DFT results

[harmonic transition-state theory on optB88-vdW//rev-vdW-DF2] dissociation of adsorbed SiIOC(CH₃)(CHC(CH₃)(O)) into adsorbed SiOC(CH₃)(CHC(CH₃)(O)) and an adsorbed I atom on the Ni/Si-terminated (111) surface of NiSi (remark: the same calculation in rev-vdW-DF2 missed its lab check on barriers): log10 of the forward rate constant in s⁻¹ (200 °C) = 7.4, log10 of the forward rate constant in s⁻¹ (300 °C) = 8.3, log10 of the forward rate constant in s⁻¹ (400 °C) = 9.0
[harmonic transition-state theory on r2SCAN+rVV10//rev-vdW-DF2] cyclo[C(CHCH₂)CHCHCHCH]* + O* → cyclo[C(CHCH)CHCHCHCH]* + OH* on Rh(111) (remark: the same calculation in rev-vdW-DF2 missed its lab check on barriers; the slab's lower magnetic state isn't used): log10 of the forward rate constant in s⁻¹ (200 °C, per site at unit coverages) = -1.3, log10 of the forward rate constant in s⁻¹ (300 °C, per site at unit coverages) = 1.2, log10 of the forward rate constant in s⁻¹ (400 °C, per site at unit coverages) = 3.0, log10 of the backward rate constant in s⁻¹ (300 °C, per site at unit coverages) = 2.3
[harmonic transition-state theory on RPBE//rev-vdW-DF2] *SiSiSi → *Si₂ + *Si over Mo(321) (remark: an adsorbate's atoms are at most weakly bonded to each other): log10 of the forward rate constant in s⁻¹ (200 °C) = 8.5, log10 of the forward rate constant in s⁻¹ (300 °C) = 9.3, log10 of the forward rate constant in s⁻¹ (400 °C) = 9.8, log10 of the backward rate constant in s⁻¹ (300 °C, per site at unit coverages) = 8.5
[harmonic transition-state theory on r2SCAN+rVV10//rev-vdW-DF2] step in which adsorbed CH₂C(C)CH₂O and adsorbed O react to give adsorbed CH₂C(C)CHO and adsorbed OH on Ru(10-15) (remark: the same calculation in rev-vdW-DF2 missed its lab check on barriers): log10 of the forward rate constant in s⁻¹ (200 °C, per site at unit coverages) = -2.6, log10 of the forward rate constant in s⁻¹ (300 °C, per site at unit coverages) = 0.0, log10 of the forward rate constant in s⁻¹ (400 °C, per site at unit coverages) = 1.8, log10 of the backward rate constant in s⁻¹ (300 °C, per site at unit coverages) = -0.1
[harmonic transition-state theory on RPBE//rev-vdW-DF2] reaction Ir(EtCp)(chd)* → Ir(cyclo[CH2CHCHCHCHCH])(EtCp)* + H* on Ir(111), chd: 1,3-cyclohexadiene (remark: the reactant is unbound in this method, so this means little): log10 of the forward rate constant in s⁻¹ (200 °C) = 13.0, log10 of the forward rate constant in s⁻¹ (300 °C) = 13.1, log10 of the forward rate constant in s⁻¹ (400 °C) = 13.1
[harmonic transition-state theory on r2SCAN+rVV10//rev-vdW-DF2] reaction Ta(N(CH3)2)2(NH)* → Ta(HN(CH3)2)(N(CH3)2)N* on N-terminated ε-TaN(10-11) (remark: the same calculation in rev-vdW-DF2 missed its lab check on barriers): log10 of the forward rate constant in s⁻¹ (200 °C) = -4.5, log10 of the forward rate constant in s⁻¹ (300 °C) = -1.4, log10 of the forward rate constant in s⁻¹ (400 °C) = 0.8, log10 of the backward rate constant in s⁻¹ (300 °C) = 4.7
[harmonic transition-state theory on r2SCAN+rVV10//rev-vdW-DF2] reaction Al(CH3CH(CH2)CH3)(CH3)* → Al(CH3CH(CH2)CH3)* + CH3* on Al-terminated γ-TiAl(110) (remark: the same calculation in rev-vdW-DF2 missed its lab check on barriers; the slab's lower magnetic state isn't used): log10 of the forward rate constant in s⁻¹ (200 °C) = 11.8, log10 of the forward rate constant in s⁻¹ (300 °C) = 11.9, log10 of the forward rate constant in s⁻¹ (400 °C) = 12.0, log10 of the backward rate constant in s⁻¹ (300 °C, per site at unit coverages) = 11.1
[harmonic transition-state theory on optB88-vdW//rev-vdW-DF2] reaction AlCpCl2* → AlCl2* + (Cp)* on Al-terminated θ-CuAl2(001) (remark: the same calculation in rev-vdW-DF2 missed its lab check on barriers): log10 of the forward rate constant in s⁻¹ (200 °C) = 7.9, log10 of the forward rate constant in s⁻¹ (300 °C) = 8.4, log10 of the forward rate constant in s⁻¹ (400 °C) = 8.8, log10 of the backward rate constant in s⁻¹ (300 °C, per site at unit coverages) = 7.7, log10 of the reaction probability per collision from the gas (300 °C) = 0.0